We ran r2SCAN+rVV10 on trigonal AcCs$_3$Sb$_2$O$_6$ (P-3m1) and found that its nearest neighbours (Sb–O) is 1.94 Å, its nearest neighbours (Ac–O) is 2.49 Å and its nearest neighbours (Cs–O) is 3.19 Å.